Calculated properties

DFT-r2SCAN predicts that cubic Ca2Rh3P (space group P4132, #213) (spin-orbit: if heavy) has an electrical resistivity due to phonon scattering at 300 K in the direction of highest conductivity (r²SCAN plus any spin-orbit coupling correction) of 57.25 μΩ cm, a ρ_max/ρ_min over directions (r2SCAN, SOC-corrected where applicable) of 1.00, an electrical resistivity due to phonon scattering at 77 K in the Ziman approximation, using r2SCAN with any correction for spin-orbit interaction of 8.75 μΩ cm, a temperature coefficient of resistivity (TCR) due to electron-phonon scattering at 300 K of 0.365 % per K, a r2SCAN Drude scattering time τ of electrons at 300 K, including any SOC correction of 12.9 fs and a plasma frequency (r2SCAN, with any SOC correction) of 2.57 eV. DFT-r2SCAN gives hexagonal Ti2GaN (space group P63/mmc, #194) an electrical resistivity due to phonon scattering at 300 K in the direction of highest conductivity (r²SCAN plus any spin-orbit coupling correction) of 21.00 μΩ cm. DFT-r2SCAN predicts that tetragonal SrCaMg (space group P4/nmm, #129) has an electrical resistivity due to phonon scattering at 300 K in the direction of highest conductivity (r²SCAN plus any spin-orbit coupling correction) of 17.74 μΩ cm and a phonon-limited resistivity–density product at 300 K of 38.4 μΩ cm g/cm³. DFT-r2SCAN predicts that orthorhombic TiGe (space group Pnma, #62) has an electrical resistivity due to phonon scattering at 300 K in the direction of highest conductivity (r²SCAN plus any spin-orbit coupling correction) of 28.71 μΩ cm. DFT-r2SCAN gives trigonal TiNb2C3 (space group P-3m1, #164) (spin-orbit: if heavy) an electrical resistivity due to phonon scattering at 300 K in the direction of highest conductivity (r²SCAN plus any spin-orbit coupling correction) of 21.11 μΩ cm, a ρ_max/ρ_min over directions (r2SCAN, SOC-corrected where applicable) of 1.07, an electrical resistivity due to phonon scattering at 77 K in the Ziman approximation, using r2SCAN with any correction for spin-orbit interaction of 2.05 μΩ cm, a (1/ρ)(dρ/dT) of the phonon-limited resistivity at 300 K in r2SCAN with any SOC correction of 0.438 % per K, a r2SCAN Drude scattering time τ of electrons at 300 K, including any SOC correction of 5.8 fs and a plasma frequency (r2SCAN, with any SOC correction) of 6.19 eV. DFT-r2SCAN gives C54 titanium disilicide (space group Fddd, #70) an electrical resistivity due to phonon scattering at 300 K in the direction of highest conductivity (r²SCAN plus any spin-orbit coupling correction) of 10.33 μΩ cm. DFT-r2SCAN gives delta-Pd2Al3 (space group P-3m1) an electrical resistivity due to phonon scattering at 300 K in the direction of highest conductivity (r²SCAN plus any spin-orbit coupling correction) of 5.69 μΩ cm. DFT-r2SCAN gives monoclinic Zr4N (space group P2/m, #10) (spin-orbit: if heavy) an electrical resistivity due to phonon scattering at 300 K in the direction of highest conductivity (r²SCAN plus any spin-orbit coupling correction) of 54.47 μΩ cm, a ρ_max/ρ_min over directions (r2SCAN, SOC-corrected where applicable) of 2.14, a ρph(77 K) from Ziman's resistivity formula of 11.13 μΩ cm, a (1/ρ)(dρ/dT) of the phonon-limited resistivity at 300 K in r2SCAN with any SOC correction of 0.374 % per K, a r2SCAN Drude scattering time τ of electrons at 300 K, including any SOC correction of 10.3 fs and a plasma frequency (r2SCAN, with any SOC correction) of 2.50 eV. DFT-r2SCAN gives rhombohedral Ca3LaIn4 (space group R-3m, #166) an electrical resistivity due to phonon scattering at 300 K in the direction of highest conductivity (r²SCAN plus any spin-orbit coupling correction) of 34.17 μΩ cm. DFT-r2SCAN gives tetragonal Ti4N5 (space group I4/m, #87) an electrical resistivity due to phonon scattering at 300 K in the direction of highest conductivity (r²SCAN plus any spin-orbit coupling correction) of 63.34 μΩ cm. DFT-r2SCAN gives tetragonal SrPd2Si2 (space group I4/mmm, #139) an electrical resistivity due to phonon scattering at 300 K in the direction of highest conductivity (r²SCAN plus any spin-orbit coupling correction) of 18.74 μΩ cm. DFT-r2SCAN gives tetragonal V5GeSi2 (space group I4/mcm, #140) an electrical resistivity due to phonon scattering at 300 K in the direction of highest conductivity (r²SCAN plus any spin-orbit coupling correction) of 42.97 μΩ cm. DFT-r2SCAN predicts that Ca2Pd6As2P3 (space group I4/mmm) has an electrical resistivity due to phonon scattering at 300 K in the direction of highest conductivity (r²SCAN plus any spin-orbit coupling correction) of 37.28 μΩ cm. DFT-r2SCAN predicts that tetragonal Ti8C3N4 (space group I4/mmm, #139) (spin-orbit: if heavy) has an electrical resistivity due to phonon scattering at 300 K in the direction of highest conductivity (r²SCAN plus any spin-orbit coupling correction) of 22.79 μΩ cm, a ρ_max/ρ_min over directions (r2SCAN, SOC-corrected where applicable) of 1.02, a ρph(77 K) from Ziman's resistivity formula of 1.13 μΩ cm, a (1/ρ)(dρ/dT) of the phonon-limited resistivity at 300 K in r2SCAN with any SOC correction of 0.492 % per K, a r2SCAN Drude scattering time τ of electrons at 300 K, including any SOC correction of 16.8 fs and a plasma frequency (r2SCAN, with any SOC correction) of 3.56 eV. DFT-r2SCAN gives La2InSi2 (space group Pbam) an electrical resistivity due to phonon scattering at 300 K in the direction of highest conductivity (r²SCAN plus any spin-orbit coupling correction) of 33.39 μΩ cm. DFT-r2SCAN predicts that Mg3InN (space group Pm-3m) has an electrical resistivity due to phonon scattering at 300 K in the direction of highest conductivity (r²SCAN plus any spin-orbit coupling correction) of 11.94 μΩ cm. DFT-r2SCAN predicts that tetragonal ZrNi2Al5 (space group I4/mmm, #139) has an electrical resistivity due to phonon scattering at 300 K in the direction of highest conductivity (r²SCAN plus any spin-orbit coupling correction) of 11.10 μΩ cm. DFT-r2SCAN gives Tc4Al3 (space group I4/mmm) an electrical resistivity due to phonon scattering at 300 K in the direction of highest conductivity (r²SCAN plus any spin-orbit coupling correction) of 16.79 μΩ cm. DFT-r2SCAN gives orthorhombic Sc3Se4 (space group Cmmm, #65) an electrical resistivity due to phonon scattering at 300 K in the direction of highest conductivity (r²SCAN plus any spin-orbit coupling correction) of 27.19 μΩ cm. DFT-r2SCAN gives B27 titanium monosilicide an electrical resistivity due to phonon scattering at 300 K in the direction of highest conductivity (r²SCAN plus any spin-orbit coupling correction) of 20.27 μΩ cm. DFT-r2SCAN gives cubic Mg16CdAl12 (space group I-43m, #217) an electrical resistivity due to phonon scattering at 300 K in the direction of highest conductivity (r²SCAN plus any spin-orbit coupling correction) of 16.01 μΩ cm. DFT-r2SCAN gives LaCo2B2 (space group I4/mmm) an electrical resistivity due to phonon scattering at 300 K in the direction of highest conductivity (r²SCAN plus any spin-orbit coupling correction) of 18.78 μΩ cm. DFT-r2SCAN gives Li6Mg (space group R-3) an electrical resistivity due to phonon scattering at 300 K in the direction of highest conductivity (r²SCAN plus any spin-orbit coupling correction) of 14.08 μΩ cm. DFT-r2SCAN predicts that tetragonal LaRh2B2C (space group I4/mmm, #139) has an electrical resistivity due to phonon scattering at 300 K in the direction of highest conductivity (r²SCAN plus any spin-orbit coupling correction) of 13.62 μΩ cm.